| Compound | Symmetry | System | Method | Cell volume per atom [A^3/atom] |
|---|---|---|---|---|
| Na<sub>2</sub>PbHgCl<sub>6</sub> | R3, No. 146 | [1-100] axis strained uniaxially by +1.5% | MACE-MPA-0 (machine-learned potential) | 28.3 |